CdZnO2 (space group Cm), -1.5% biaxial strain in the (001) plane
functional: DFT-PBE
maximum distance from O to its first-shell neighbors: 2.253 angstrom
strain along the (001) plane normal: 1.729 %

NbInBa<sub>4</sub>O<sub>8</sub> (space group C2/m, monoclinic), at p = 6 GPa
functional: DFT (r2SCAN)
lattice parameter along the a axis: 13.85 angstrom
lattice constant b: 4.080 angstrom
cell length c: 8.218 angstrom
ρ: 6.633 g cm⁻³
mean distance to the closest neighbouring atom: 2.187 angstrom
minimum first-shell coordination distance d<sub>min</sub> of In: 2.040 angstrom